First-principles data

Al5FeMn4 (P4/mmm)
functional: MACE-MPA-0 (machine-learned potential)
ΔEf: -0.31 eV/atom

Ge3Se2O4 (P1)
functional: r2SCAN meta-GGA
ΔEf: -1.19 eV/atom

Cr2NbSe6 (C2/m), free-standing 2D crystal, 1 layer
functional: rVV10
ΔEf: -0.44 eV/atom

Sc4N2O3 (C2/m)
functional: MACE-MPA-0+D3(BJ) (machine-learned potential)
ΔEf: -2.84 eV/atom

AlNi4Hf2Mg (P-3m1)
functional: r2SCAN meta-GGA
ΔEf: -0.46 eV/atom

In8Bi7P (Imm2)
functional: DFT (PBEsol)
ΔEf: 0.11 eV/atom

gasparite-(La) (LaAsO4)
functional: r2SCAN+D3(BJ)
remark: doubtful: it includes the strain energy of another functional's geometry
ΔEf: -2.64 eV/atom
observed: formation enthalpy -1556.9 kJ/mol (298 K)

Hf2VCN2 (P3m1)
functional: HSE06 hybrid DFT
remark: doubtful: it includes the strain energy of another functional's geometry
ΔEf: -1.31 eV/atom

NiRbCsCl5 (Imm2)
functional: PET-OMat-S (machine-learned potential)
ΔEf: -1.46 eV/atom

Cu6Y2Ca (P6/mmm)
functional: SG4
remark: doubtful: it includes the strain energy of another functional's geometry
ΔEf: -0.13 eV/atom

FeCr4 (C2/m)
functional: MACE-MPA-0 (machine-learned potential)
ΔEf: 0.08 eV/atom

Sn3Ni2 (P63/mmc)
functional: PET-OMat-S (machine-learned potential)
ΔEf: -0.20 eV/atom

OsKF6 (R-3)
functional: optPBE-vdW
remark: doubtful: it includes the strain energy of another functional's geometry
ΔEf: -2.27 eV/atom

Al3Ga2Ag (C2/m)
functional: DFT (PBEsol)
ΔEf: -0.01 eV/atom

Ag2PO4 (Fddd)
functional: r2SCAN meta-GGA
remark: doubtful: it relaxed to a cell whose proportions differ from the given one's by over 8%
ΔEf: -1.33 eV/atom

Au6Ca3Si2Ge4 (Fmm2)
functional: PET-OMat-S (machine-learned potential)
ΔEf: -0.47 eV/atom